Q: What does PET-OMAD-S (machine-learned potential) give for intermetallic NbW6 in C2/m?
A: The atomic volume is 16 A^3/atom.

Q: What does PET-OMat-S (machine-learned potential) give for TiSi6C7 in R3m (under uniaxial strain of -1.5% in the [0001] direction)?
A: The strain energy per atom is 3.489 meV per atom and the uniaxial stress (tension positive) is -6.885 GPa.

Task: estimate the HSEsol result for a freestanding sheet of ZrSSe (constrained to the PtSSe lattice).
Answer: calculated bandgap 1.0 eV

Q: What does SevenNet-l3i5 (machine-learned potential) give for calcium titanium manganese oxide (Ca2TiMnO6) in Fm-3m (remark: not the ground state; without LO-TO splitting)?
A: The top zone-centre optical mode is 802 cm⁻¹.

Q: What does DFT-PBEsol give for Pb5Ge11 in P3m1 (+3% biaxial strain in the (0001) plane)?
A: The atomic volume is 29 A^3/atom.

Task: estimate the DFT-HSE06 result for a freestanding sheet of HfSnS2Se2 (uniaxial ΔL/L_0 = -1% along the in-plane direction orthogonal to a shortest lattice vector).
Answer: calculated bandgap 0.6 eV

Task: estimate the EAM (force field) result for intermetallic CoNiCuAl3 in P3m1.
Answer: incompressibility 86 GPa

Task: estimate the DFT-PBEsol result for Mn (elemental manganese) in Im-3m.
Answer: mass per unit volume 8.721 g/cm³, ⟨d_NN⟩ 2.386 Å, a-axis length 2.755 Å and average distance from the Mn site to its 8 nearest neighbors 2.386 Å
When Mn (I-43m) is measured, the density is 7.3 g/cm³ (300 K).

Task: estimate the RPBE result for a freestanding sheet of platinum thallium bismuth chloride (Pt4Tl2Bi3Cl3) (remark: doubtful).
Answer: electron affinity (EA) 3.5 eV

Task: estimate the GFN1-xTB (tight binding) result for gallium aluminum phosphide (GaAl4P5) in Imm2 (remark: without LO-TO splitting).
Answer: top zone-centre optical mode 400 cm⁻¹

Task: estimate the PET-OMAD-S (machine-learned potential) result for mercury zinc telluride (HgZn3Te4) in P3m1.
Answer: incompressibility 46 GPa

Task: estimate the DFT-r2SCAN result for intermetallic LaPd2In in P6_3/mmc.
Answer: calculated bandgap 0.0 eV

Task: estimate the rev-vdW-DF2 result for mercury indium sulfide (Hg3In2S6) in P3m1 (under uniaxial strain of +2% in the [11-20] direction).
Answer: calculated bandgap 0.0 eV

Q: What does GLLB-SC give for scandium aluminum nitride (Sc3AlN4) in P-43m (under uniaxial strain of -0.75% in the [110] direction)?
A: The calculated minimum direct energy gap is 4.634 eV.

Q: What does PBE+rVV10L give for WSeTe in P-3m1?
A: The ΔE_f is -0.3 eV/atom.

Q: What does GFN1-xTB (tight binding) give for TiO2 in Pnma (-1% biaxial strain in the (010) plane) (remark: doubtful: it relaxed to a cell whose proportions differ from the given one's by over 8%)?
A: The calculated bandgap is 2.1 eV.
In experiments on TiO2 (TiO2(B)), the band gap is 3.0 eV (n-type).